Simulation summary

At the HSE06 hybrid DFT level, NASICON-type CaHf₄(PO₄)₆ shows a computed energy gap of 6.86 eV.